Simulation summary

r²SCAN+rVV10 gives PH3 adsorbed on GaN(0001) with 3/4 ML F (three F per four top Ga atoms) (coverage 0.95 per nm², intact) (remark: not checked against measurements; the slab has an unscreened polarization field; a bond of the surface opens) an adsorption energy (negative if bound) of -1.79 eV. RPBE//rev-vdW-DF2 gives CH3CH2I adsorbed on the (0001) surface of ruthenium precovered with 2.9 tmm per nm² (1.02 nm² cell, tmm: trimethylenemethane) (remark: the same calculation in rev-vdW-DF2 missed its lab check on clean surfaces) an adsorption energy (negative if bound) of 0.13 eV. rev-vdW-DF2 gives Rh(hfac)(CO)2 adsorbed on Rh(211) precovered with 5.6 NH per nm² (1.78 nm² cell, hfac: hexafluoroacetylacetonate) (remark: this method missed its lab check on clean surfaces) an adsorption energy (negative if bound) of -2.60 eV. r²SCAN+rVV10//rev-vdW-DF2 predicts that CH3OH on the (321) surface of molybdenum precovered with 2.7 CH2CHCH2 species per nm² (1.11 nm² cell) (remark: the same calculation in rev-vdW-DF2 missed its lab check on clean surfaces) has an adsorption energy (negative if bound) of -0.88 eV and a change in adsorption energy from the clean surface (positive if weaker) of 0.32 eV. rev-vdW-DF2 predicts that CH3NH2 adsorbed on the (100) facet of NiAl with Al as the terminating layer (remark: this method missed its lab check) has an adsorption energy (negative if bound) of -1.48 eV and a formation energy (against CH4(g), NH3(g) and H2(g)) of -0.44 eV.